Calculated properties

r2SCAN+D4 predicts that Hf3Te2 in I4/mmm has a net magnetic moment μ of 0.00 μB/atom.
r²SCAN predicts that Na7InS3 in I4/mmm has a net magnetic moment μ of 0.00 μB/atom.
r2SCAN+rVV10 gives AgIO4 in I41/a a net magnetic moment μ of 0.00 μB/atom.
r²SCAN predicts that HgAl2S4 in Fd-3m has a net magnetic moment μ of 0.00 μB/atom.
r²SCAN predicts that Sc2Rh5GeB2 in P4/mbm has a net magnetic moment μ of 0.00 μB/atom.
HSE gives CdGaPS in Pmn2_1 a net magnetic moment μ of 0.00 μB/atom.
r²SCAN predicts that Mg2RuH6 in C2/m has a net magnetic moment μ of 0.00 μB/atom.
r2SCAN+rVV10 gives Ca(OH)I in C2/m a net magnetic moment μ of 0.00 μB/atom.
r2SCAN+rVV10 gives Th2OsSi3 in Imm2 a net magnetic moment μ of 0.00 μB/atom.
rev-vdW-DF2 predicts that Hf2B2H in P-6m2 has a net magnetic moment μ of 0.00 μB/atom.
r²SCAN gives HfBCl in P-3m1 a net magnetic moment μ of 0.00 μB/atom.
r2SCAN+rVV10 predicts that NaSnCl3 (sodium tin trichloride) in R3c has a net magnetic moment μ of 0.00 μB/atom.
r2SCAN+rVV10 predicts that K2AgNbO4 in Amm2 has a net magnetic moment μ of 0.00 μB/atom.
r²SCAN predicts that Sr2VN3 in C2/c has a net magnetic moment μ of 0.00 μB/atom.
r2SCAN+rVV10 gives Ca2PdH4 in I4/mmm a net magnetic moment μ of 0.00 μB/atom.
r²SCAN predicts that CsCl-type ErAu (remark: 4f moments left out) has a net magnetic moment μ of 0.00 μB/atom.
r2SCAN+rVV10 predicts that AgErTe2 in P-42_1m (remark: 4f moments left out) has a net magnetic moment μ of 0.00 μB/atom.
HSE predicts that CsCl-type magnesium oxide has a net magnetic moment μ of 0.00 μB/atom.
r²SCAN gives IrGa3 in P6_3/mmc a net magnetic moment μ of 0.00 μB/atom.
r2SCAN+rVV10 gives Ag2SnBr6 in Cm a net magnetic moment μ of 0.00 μB/atom.
HSE gives Sr2ZnWO6 (strontium zinc tungstate) in I4/m a net magnetic moment μ of 0.00 μB/atom.
r²SCAN gives LaY2Si2 in Cmmm (remark: the magnetic order is undecided) a net magnetic moment μ of 0.07 μB/atom.
r²SCAN predicts that ordered GeAs0.5P1.5 in Pnma has a net magnetic moment μ of 0.00 μB/atom.
GGA-PBEsol predicts that MgIrSn in F-43m has a net magnetic moment μ of 0.00 μB/atom.